Calculated properties

Calculations on K2MoH7 (C2/c) with DFT (r2SCAN) yield a shortest Mo–H bond length of 1.76 Å, a d_NN(H–H) of 1.80 Å and a shortest K–H bond length of 2.57 Å.
With DFT (r2SCAN), we obtain for Ga₃Cu₂Y₂ (C2/m, no. 12) a shortest Cu–Ga bond length of 2.54 Å, a d_NN(Ga–Ga) of 2.57 Å and a shortest Y–Cu bond length of 2.95 Å.
Calculations on Ti5CoZn4 (P4/mmm) with DFT (r2SCAN) yield a shortest Ti–Co bond length of 2.57 Å and a shortest Ti–Zn bond length of 2.72 Å.
With DFT (r2SCAN), we obtain for Ga₂Zn₂ScLa (P3̄m1, no. 164) a shortest Zn–Ga bond length of 2.52 Å, a shortest Sc–Zn bond length of 2.88 Å and a shortest La–Ga bond length of 3.28 Å.
Calculations on WNbSr₂N₅ (Cmc2₁, no. 36) with DFT (r2SCAN) yield a shortest W–N bond length of 1.79 Å, a shortest Nb–N bond length of 1.82 Å and a shortest Sr–N bond length of 2.61 Å.
Calculations on Be₅Co (F4̄3m, no. 216) with DFT (r2SCAN) yield a d_NN(Be–Be) of 2.03 Å and a shortest Co–Be bond length of 2.39 Å.
Calculations on AuRbCsF₆ (Cm, no. 8) with DFT (r2SCAN) yield a shortest Au–F bond length of 1.94 Å, a shortest Rb–F bond length of 2.95 Å and a shortest Cs–F bond length of 2.96 Å.
With r2SCAN+rVV10, we obtain for C₁₈H₁₄N₂O₂S₂ (P2₁/c, no. 14) a shortest C–H bond length of 1.08 Å, a shortest C–N bond length of 1.32 Å, a shortest C–O bond length of 1.35 Å, a d_NN(C–C) of 1.38 Å and a shortest C–S bond length of 1.72 Å.
Calculations on Pt₃NiSr₂Ge₄ (P4̄m2, no. 115) with DFT (r2SCAN) yield a shortest Ni–Ge bond length of 2.49 Å, a shortest Pt–Ge bond length of 2.49 Å and a shortest Sr–Ni bond length of 3.33 Å.
With DFT (r2SCAN), we obtain for Au₂CaP₄ (Fddd, no. 70) a d_NN(P–P) of 2.22 Å, a shortest Au–P bond length of 2.34 Å and a shortest Ca–P bond length of 3.09 Å.
Calculations on Rh₃V (P6₃/mmc, no. 194) with DFT (r2SCAN) yield a shortest V–Rh bond length of 2.64 Å.
With r2SCAN+rVV10, we obtain for C₁₅H₁₀F₅NO (Cc, no. 9) a shortest H–N bond length of 1.02 Å, a shortest C–H bond length of 1.08 Å, a shortest C–O bond length of 1.23 Å, a shortest C–F bond length of 1.33 Å and a d_NN(C–C) of 1.38 Å.
With DFT (r2SCAN), we obtain for Sn₂CaBa₃O₉ (P3̄m1, no. 164) a shortest Sn–O bond length of 2.04 Å, a shortest Ca–O bond length of 2.25 Å and a shortest Ba–O bond length of 2.96 Å.
Calculations on MnPu₂H₆ (Fm3̄m, no. 225) with DFT (r2SCAN) yield a shortest Mn–H bond length of 1.68 Å and a shortest Pu–H bond length of 2.52 Å.
Calculations on Ir₆NiCr₅ (Immm, no. 71) with DFT (r2SCAN) yield a shortest Ni–Ir bond length of 2.61 Å and a shortest Cr–Ir bond length of 2.62 Å.
Calculations on ZnRhY₂ (P2₁/m, no. 11) with DFT (r2SCAN) yield a shortest Rh–Zn bond length of 2.68 Å, a shortest Y–Rh bond length of 2.92 Å and a shortest Y–Zn bond length of 2.94 Å.
Calculations on Au₆MnGe (I4/mmm, no. 139) with DFT (r2SCAN) yield a d_NN(Au–Au) of 2.82 Å, a shortest Mn–Au bond length of 2.83 Å and a shortest Au–Ge bond length of 2.84 Å.
Calculations on Sn₃PdRh₂Mg₃ (P6̄2m, no. 189) with DFT (r2SCAN) yield a shortest Mg–Pd bond length of 2.66 Å, a shortest Mg–Rh bond length of 2.72 Å and a shortest Pd–Sn bond length of 2.83 Å.
Calculations on C₆H₅N₃OS (P2₁, no. 4) with r2SCAN+rVV10 yield a shortest C–H bond length of 1.08 Å, a shortest C–O bond length of 1.24 Å, a shortest C–N bond length of 1.30 Å and a shortest N–S bond length of 1.64 Å.
With DFT (r2SCAN), we obtain for Pd₉CrTe₂ (P4/mmm, no. 123) a shortest Cr–Pd bond length of 2.77 Å, a d_NN(Pd–Pd) of 2.77 Å and a shortest Pd–Te bond length of 2.80 Å.
Calculations on Ba2FeTe3 (Pnma) with r2SCAN+rVV10 yield a shortest Fe–Te bond length of 2.64 Å and a shortest Ba–Te bond length of 3.43 Å.
With r2SCAN+rVV10, we obtain for indium bismuthide (InBi) (Fm3̄m, no. 225) a shortest In–Bi bond length of 3.11 Å.
With DFT (r2SCAN), we obtain for La₂NTeF (I4̄m2, no. 119) a shortest La–F bond length of 2.43 Å, a shortest La–N bond length of 2.43 Å and a shortest La–Te bond length of 3.58 Å.
With r2SCAN+rVV10, we obtain for Ca₂TlNaI₆ (R3, no. 146) a shortest Ca–I bond length of 3.09 Å, a shortest Na–I bond length of 3.20 Å and a shortest Tl–I bond length of 3.38 Å.
Calculations on PtCs₂H₆ (Fm3̄m, no. 225) with DFT (r2SCAN) yield a shortest Pt–H bond length of 1.64 Å and a shortest Cs–H bond length of 3.23 Å.
With DFT (r2SCAN), we obtain for Mg₂LaCa₃ (Pmc2₁, no. 26) a shortest Ca–Mg bond length of 3.42 Å and a shortest La–Mg bond length of 3.49 Å.
With r2SCAN+rVV10, we obtain for InAg₆Cl₁₂ (R3̄, no. 148) a shortest Ag–Cl bond length of 2.50 Å and a shortest In–Cl bond length of 2.52 Å.
Calculations on BiSr₃O₆ (R3̄, no. 148) with DFT (r2SCAN) yield a shortest Bi–O bond length of 2.10 Å and a shortest Sr–O bond length of 2.45 Å.
Calculations on AlZn₃Ca₂Ge₄ (P4̄m2, no. 115) with DFT (r2SCAN) yield a shortest Zn–Ge bond length of 2.43 Å, a shortest Al–Ge bond length of 2.59 Å and a shortest Ca–Zn bond length of 3.26 Å.
With DFT (r2SCAN), we obtain for SmScSe3 (Cmcm) a shortest Sc–Se bond length of 2.64 Å and a shortest Sm–Se bond length of 2.88 Å.
With r2SCAN+rVV10, we obtain for C₁₈H₁₀Cl₂N₂O₄ (P2₁/c, no. 14) a shortest H–O bond length of 1.03 Å, a shortest C–H bond length of 1.08 Å, a shortest C–O bond length of 1.23 Å, a shortest C–N bond length of 1.34 Å, a d_NN(C–C) of 1.36 Å and a shortest C–Cl bond length of 1.72 Å.
With r2SCAN+rVV10, we obtain for NaCaBr3 (R-3) a shortest Ca–Br bond length of 2.86 Å and a shortest Na–Br bond length of 2.89 Å.